First-principles data

Compound & Symmetry & Theory & Volume per atom [Å³/atom] \\
\hline
C₉H₁₆B₁₀O & P1̄, #2 & r2SCAN+rVV10 & 9 \\
K₃ReCl₇ & Cm, #8 & r2SCAN+rVV10 & 29 \\